Simulation summary

compound; space group; case; functional; remark; result
reaction AlH(N(CH3)3)* → Al(N(CH3)3)* + H* on Al-terminated RuAl(100); -; -; harmonic transition-state theory on RPBE//rev-vdW-DF2; -; "log10 of the forward rate constant in s⁻¹ (200 °C) 6.7; log10 of the forward rate constant in s⁻¹ (300 °C) 7.9; log10 of the forward rate constant in s⁻¹ (400 °C) 8.8; log10 of the backward rate constant in s⁻¹ (300 °C, per site at unit coverages) 8.6"
gas-phase reaction Si(NH2)(OMe)3 → Si(NH2)(OMe)2 + OMe; -; -; r2SCAN-D4//PBE0-D3(BJ); not checked against measurements; bond dissociation enthalpy at 298 K 476.8 kJ/mol
tetragonal ordered Ge0.25Si0.75; P-4m2, no. 115; Zn_Ge center, an ordered alloy; DFT-r2SCAN; may be far off, from a poor partition; "Bader charge of the Zn atom (defect charge -1) 0.03 e; Bader charge of the Zn atom (defect charge -2) 0.03 e"
gas-phase dissociation Ir(EtCp)(C2H4)2⁺ → Ir(C2H4)2⁺ + EtCp; -; -; ωB97M-V//ωB97X-D3(BJ); "not checked against measurements; a ground state's spin is unsure"; dissociation energy at 0 K 4.55 eV
O/TiN(111) (1 ML in bulk-continuation N sites, 1/3 of the O present as OH); -; Al atom (bonded to 3 C, and to O of the surface) of intact adsorbed AlMe3, coverage 1.08 per nm²; RPBE ΔSCF on r2SCAN+rVV10 geometries; "not checked against measurements; an idealized termination"; core-level Al 2p3/2 binding-energy shift (relative to Al bonded to 3 C in gaseous AlMe3, after adding the adsorbate-free surface's work function) -3.24 eV
bare W(100) surface; -; one impact of a neutral 15 eV He atom, incident along the normal, on a line that passes 1.45 Å from W at the top and 1.35 Å from W 1.5 Å below the top, slab at 0 K, depths below the host's highest atom, negative above it; r2SCAN molecular dynamics; one trajectory, not a mean; distance from the projectile to its nearest atom (at 243.2 fs) 1.65 Å
carbon; Fd-3m; substitutional Mn, charge state +1, 2 unpaired electrons, free-carrier scattering neglected, defect concentration 1 × 10²⁰ cm⁻³; HSE06 (partly with r2SCAN force constants) + T-matrix and Boltzmann transport; "the same calculation in r2SCAN missed its lab check on dopants that give free carriers; leaves out scattering by the defect's spin or reorientation; from a small supercell, whose images affect the defect strongly"; "mean phonon-defect scattering rate from the mass change alone (4 THz) 0.64 ns⁻¹; mean phonon-defect scattering rate from the mass change alone (6 THz) 4.6 ns⁻¹; mean phonon-defect scattering rate from the mass change alone (8 THz) 27 ns⁻¹; mean phonon-defect scattering rate from the mass change alone (12 THz) 370 ns⁻¹; mean phonon-defect scattering rate from the mass change alone (16 THz) 97 ns⁻¹; mean phonon-defect scattering rate from the mass change alone (24 THz) 73 ns⁻¹"
lanthanum-doped tetragonal Hf0.75Zr0.25O2 (space group P42/nmc) with La on 12.5% of its cation sites and compensating vacancies on 3.12% of its O sites; -; stress-free, one quasi-random Hf21Zr7La4O62 cell; DFT-PBEsol; "the same calculation in r2SCAN+rVV10 missed its lab check; the tetragonal cell is distorted, and is tetragonal only on average; nearer to cubic than to tetragonal"; "mean static permittivity (at fixed strain) 33.7; lowest principal static permittivity (at fixed strain) 29.4; middle principal static permittivity (at fixed strain) 30.4; highest principal static permittivity (at fixed strain) 41.2"
CH3C(CH)CHC(C)CH2 adsorbed on Ru(10-15); -; -; rev-vdW-DF2; -; "net Bader charge on the adsorbate -1.01 e; work function change on adsorption (one adsorbate per 1.35 nm²) -0.49 eV; highest harmonic wavenumber of the adsorbate 3094 cm-1"
Si; Fd-3m, no. 227; periodically ordered alloy containing 1 Ge_Si per 32 Si lattice sites, neutral Si31Ge cell of symmetry I-43m, in shear on (111) along [11-2], other stresses relaxed; DFT-r2SCAN; -; "true shear stress (at 21% shear strain) 8.12 GPa; true shear stress (at 24.5% shear strain) 8.55 GPa; true shear stress (at 28% shear strain) 8.92 GPa; true shear stress (at 31.5% shear strain) 9.16 GPa; true shear stress (at 33.2% shear strain) 9.14 GPa; true shear stress (at 34.1% shear strain) 9.10 GPa"
interstitial H in amorphous In-Ga-Zn oxide (In:Ga:Zn = 2:1:1); -; 171-atom sample no. 4, Fermi level at the conduction band minimum, against ½H2; DFT-r2SCAN; "a learned potential made the glass; the activation energy is too high, to judge by measurements"; lowest formation energy plus long-range migration barrier (charge +1) -0.24 eV
unterminated Ru(0001) versus AlN(0001) bearing three NH2 and one NH3 per four top-layer Al atoms (one on each atom); -; "initial uptake of tricarbonyl(trimethylenemethane)ruthenium after the inhibitor bis(dimethylamino)dimethylsilane (100 Pa; a layer with a one-molecule gap in each cell wherever it stays), precursor at 10 Pa"; transition-state theory on rev-vdW-DF2//r2SCAN+rVV10 (no better than guessing on published processes); "this method missed its lab check on sticking probabilities; first steps on ideal surfaces, not a film's selectivity; this approach missed its lab check on selectivity; uptake on AlN may be too low; uptake on Ru(0001) may be too high"; "log10 of the uptake rate on Ru(0001) over that on AlN (150 °C) 20.4; log10 of the uptake rate on Ru(0001) over that on AlN (250 °C) 17.3; log10 of the uptake rate on Ru(0001) over that on AlN (350 °C) 15.1"
Au; Fm-3m; interstitial O, under 1 bar each of H2O and H2, if no compound forms; PBEsol on rescaled r2SCAN geometries; the same calculation in r2SCAN missed its lab check on heats of solution; "log10 of the solubility in O atoms per host atom (100 °C) -52.8; log10 of the solubility in O atoms per host atom (400 °C) -30.0; log10 of the solubility in O atoms per host atom (800 °C) -19.3"
CH3NC(ads) → CH3N(ads) + C(ads) on Mo(321); -; -; rev-vdW-DF2; -; "C-N distance in the transition state (breaking bond) 1.98 Å; magnitude of the transition state's imaginary frequency (rigid slab) 461 cm-1; net Bader charge on the adsorbate in the transition state -1.60 e; zero-point correction to the forward barrier -0.06 eV"
unsupported (011) nanosheet comprising 8 cationic layers of orthorhombic Pca21-ZrO2; -; polar axis c, at -1.5% biaxial strain, bare, faces named by its polarization as cut; r2SCAN+rVV10; "this method missed its lab check; the film left that phase as it relaxed, and what it became depends on the search"; change from the bulk in the spacing between cation layers 7 and 8 (counted from the polarization's positive face) -34.8 %
Al,Ce-codoped m-Hf0.5Zr0.5O2 (P21/c), 12.5% Al and 6.25% Ce per cation site, compensating V_O on 3.12% of O sites; -; stress-free, one quasi-random Hf13Zr13Al4Ce2O62 cell; DFT-PBEsol; not checked against measurements; mean optical permittivity 5.09